Computed values

1. rhombohedral perovskite LaAlO3, nearest-neighbor Vac_Al–N_O pair: HSE06 hybrid DFT (remark: N_O–v_Al(+5) may not be converged; the host may rearrange around v_Al(+2); a lower state of v_Al(+2) may be missing) binding energy (energy cost of separating the pair) for E_F at the VBM 6.68 eV